{"formula": "Mo(C6H6)2 over Ru(0001) partly covered by a (2×2) O adlayer of one-quarter monolayer in hcp threefold hollows", "case": "associative (non-dissociative) adsorption at 0.99 nm⁻²", "xc": "r2SCAN+rVV10", "remark": "partly dissociated, with a bond stretched by over 18%; at best metastable, as a reacted form is lower in r2SCAN+rVV10; a bond of the surface opens", "largest change in C-C bond length on adsorption [angstrom]": -0.046}
{"formula": "NiCp2 adsorbed on bare RuAl(110)", "case": "associative (non-dissociative) adsorption at 1.00 nm⁻²", "xc": "r2SCAN+rVV10", "remark": "partly dissociated, with a bond stretched by over 18%", "largest change in C-C bond length on adsorption [angstrom]": 0.078, "largest change in d(C–H) from the free to the adsorbed molecule [angstrom]": 0.017}